First-principles data

At the PBEsol level, the (110) surface of HfPtNiIn (F-43m) (4.5 Å film) shows a specific surface energy of 1.51 J m-2.
According to OFR2, Ta₄NiAl (P4/mcc) has a density of states N(E) averaged over approximately E_F ± 0.4 eV of 0.750 states/eV per atom.
At the LDA (VWN) level, the Hf₃Mo₂Pd(010) surface (Cmmm) (20.6 Å film) shows a density of states N(E) averaged over approximately E_F ± 0.2 eV of 1.034 states/eV per atom.
According to SevenNet-l3i5 (machine-learned potential), Ga substituting for Se in YSeO3F (P21/c) (1 in 4) has an energy of substitution of 0.13 eV.
According to HSE06, a chlorine substitutional on tellurium (ClTe) (site 3 of 8) in MgCd₇Te₈ (Cm) (1 in 24) (remark: doubtful) has a calculated widest gap in the density of states around E_F of 1.056 eV.
According to PBEsol, a hafnium substitutional on zirconium (HfZr) in a sheet of ZrSe₂I₂ (25% Hf) has a CBM depth below vacuum of 4.43 eV.
At the PBEsol level, the CsHgFCl₂(010) surface (P2₁/m) (11.2 Å film) shows a specific surface energy of 0.15 J m-2.
At the r2SCAN level, the Sr₄SbBr₅(010) surface (C2/m) (4.6 Å film) shows an IP of 4.28 eV.
At the r2SCAN level, the SrAu₂AgZn₂(101̄0) surface (P3̄m1) (3.9 Å film) (remark: doubtful) shows a vacuum work function of 4.39 eV.
At the PBEsol level, the SrAuZnSi₂(100) surface (I4̄m2) (4.3 Å film) shows a vacuum work function of 3.60 eV.
When GeO2 (P42/mnm) is measured, a = 4.403, c = 2.866 Å (rutile). According to r2SCAN, rutile GeO₂ (P4₂/mnm) has an a of 4.414 Å and a unit cell dimension c of 2.878 Å.
At the r2SCAN+D3(BJ) level, Rh8Sn (I4/mmm) shows a density of states N(E) averaged over approximately E_F ± 0.2 eV of 1.494 states/eV per atom.
According to PBEsol, a neutral germanium-on-cobalt antisite (GeCo) (9-fold site) in Co₂Ge (P4/nmm) (24-atom cell) has a mean outward displacement of first-shell atoms from the defect site of 0.041 Å and a maximum host-atom displacement of 0.159 Å.
At the AM05 level, Lu substituting for Sr in SrPdBi2O6 (R3) (1 in 4) (remark: doubtful) shows a net magnetic moment of the simulation cell (spin only) of 0.458 μ_B and a highest spin moment of any atom of 0.077 μ_B.
At the r2SCAN+SOC level, a neutral Rh-on-Sn antisite in LuRhSn (P31m) (27-atom cell, from the pure elements) (remark: doubtful: it includes the strain energy of another functional's geometry) shows a formation enthalpy of 1.28 eV.
At the optB86b-vdW level, the V₃Cu₂(001) surface (I4/mmm) (20.6 Å film) shows a vacuum work function of 4.70 eV.
At the r2SCAN+D3(BJ) level, a neutral barium monovacancy (VBa) in BaMgS₂O₈ (R3̄) (48-atom cell) shows a net magnetic moment of the simulation cell (spin only) of 2 μ_B and a highest spin moment of any atom of 0.111 μ_B.
At the PBEsol level, AgAl₆ (I4/mmm) shows a min. optical phonon freq. at Γ (imag. as negative) of 55.62 1/cm.
According to r2SCAN, the Zr₂Pd₄ZnAl(101̄0) surface (P3̄m1) (3.7 Å film) has a density of states N(E) averaged over approximately E_F ± 0.2 eV of 0.638 states/eV per atom.
According to r2SCAN, C40 TaGe2 (P6422) has a density of states N(E) averaged over approximately E_F ± 0.4 eV of 0.299 states/eV per atom, a polycrystalline shear modulus in the Voigt-Reuss-Hill approximation of 117.6 GPa, a modulus of elasticity (Hill average) of 284.7 GPa, an elastic stiffness constant C11 of 297.6 GPa, an elastic stiffness constant C12 of 78.10 GPa and an elastic stiffness constant C13 of 79.78 GPa.
At the N12 level, Cu substituting for Ag in NbAgIn2 (P4/mmm) (1 in 8) shows a density of states N(E) averaged over approximately E_F ± 0.4 eV of 0.402 states/eV per atom.
At the PBEsol level, the zircon-type GdCrO₄(110) surface (5.1 Å film) shows a vacuum work function of 4.75 eV.
At the r2SCAN+D3(BJ)-ATM+SOC level, a niobium substitutional on titanium (NbTi) in ZrTi₂N (Cmmm) (1 in 18) shows a density of states N(E) averaged over approximately E_F ± 0.4 eV of 0.536 states/eV per atom.
According to PBEsol, SrCuGa₆ (P4/mmm) has a volume of 18.6 Å^3/atom.
According to HSE06, a neutral yttrium monovacancy (VY) (site 2 of 2) in Y₂SiMoO₈ (C2) (24-atom cell) has a calculated HOMO-LUMO gap of 1.875 eV, a net magnetic moment of the simulation cell (spin only) of 3 μ_B and a highest spin moment of any atom of 0.680 μ_B.
At the r2SCAN level, the Ba₂YS₃(010) surface (C2/m) (12.6 Å film) shows a vacuum work function of 2.30 eV.
At the PET-MAD-S 1.6 (machine-learned potential) level, CaPt2GaSi (P4/nmm) (remark: without LO-TO splitting) shows a top zone-centre optical mode of 365 1/cm.
At the r2SCAN level, a sodium substitutional on germanium (NaGe) in chalcopyrite CdGeAs₂ (1 in 8) shows an energy of substitution of 1.97 eV.
At the LDA level, a neutral bromine monovacancy (VBr) (site 2 of 2) in Cs₄HClBr₂ (P2/m) (32-atom cell) shows a net magnetic moment of the simulation cell (spin only) of 1 μ_B and a highest spin moment of any atom of 0.229 μ_B.
According to MACE-MPA-0 (machine-learned potential), Pb3S2Br2 (C2/m) has a volume of 34.9 Å^3/atom.
At the r2SCAN level, a neutral titanium monovacancy (VTi) in TiTaRu₄Al₂ (P4/mmm) (32-atom cell, from the pure elements) shows a formation enthalpy of 5.31 eV.
In the lab, SrTiO3 (Pm-3m) shows a band gap of 3.2 eV (298 K). At the AM05 level, tausonite (SrTiO₃) shows a calculated widest gap in the density of states around E_F of 1.792 eV and a calculated HOMO-LUMO gap of 1.792 eV.